First-principles data

Ag2HBr4 [P-1] | r²SCAN+rVV10 | volume 25.0 Å³ per atom
Na3TlCl6 [C2] | r²SCAN+rVV10 shifted to the HSE06 gap | refractive index at 589 nm (at 41° from c) 1.78 | refractive index at 589 nm (along b) 1.79 | refractive index at 589 nm (at 21° from a) 1.80
La6In5Sb [Immm] | r2SCAN | colour CIELAB (L*) 81 | colour CIELAB (a*) 0.00 | colour CIELAB (b*) 6 | colour CIELAB (C*) 6
MnPd9Zn2 [P4/mmm] | r2SCAN | formation energy -0.33 eV per atom
RbAsF6 [R-3m] | r2SCAN | electron density of states mass 0.88 m_e | effective density of conduction states at 300 K 2.1e+19 per cm³ | distance to the next conduction band 3.68 eV | hole mass 7.8 m_e | hole density of states mass 15 m_e | effective density of valence states at 300 K 1.5e+21 per cm³
Cu5O2(AsO4)2 [P-1] | r²SCAN shifted to the HSE06 gap | refractive index at 589 nm (at 43° from a) 1.98 | refractive index at 589 nm (at 23° from b) 2.14 | refractive index at 589 nm (at 44° from c) 2.22
LiZnPSe4 [I-4] | r²SCAN+rVV10 | electron mass (in the ab plane) 1.1 m_e | electron mass (along c) 0.80 m_e
SrZnSn [P6_3/mmc] | r2SCAN | absorption of a small sphere in water (400 to 700 nm) 17 μm²/μm³ | absorption of a small sphere in water (700 to 1350 nm) 2.7 μm²/μm³
CoNiPd2As2 [Ibam] | r2SCAN | states at the Fermi level 0.41 per eV per atom
Ra3PbSe4 [Cmmm] | r²SCAN+rVV10 | nearest neighbours (Pb–Se) 3.22 Å | nearest neighbours (Ra–Se) 3.32 Å
La6As2Se3S [C2/m] | r²SCAN+rVV10 | quadrupole coupling size (S) 1.12 MHz | highest NQR line (S) 0.571 MHz
BaNdCuO2(BO3) [P4bm] | r²SCAN shifted to the HSE06 gap | refractive index at 589 nm (across c) 2.22 | refractive index at 589 nm (along c) 1.87
Mn3Ir [Cmcm] | r2SCAN | states at the Fermi level 0.43 per eV per atom
CaSc5Pd6 [Cmmm] | r2SCAN | nearest neighbours (Sc–Pd) 2.77 Å | nearest neighbours (Ca–Pd) 2.96 Å
Ca2Pd5Pt5 [Pmmm] | r2SCAN | states at the Fermi level 0.65 per eV per atom
Ta3RuRh2 [P4/mmm] | r2SCAN | mean Bader basin volume (Ta) 13.7 Å³ | mean Bader basin volume (Ru) 17.3 Å³ | mean Bader basin volume (Rh) 17.9 Å³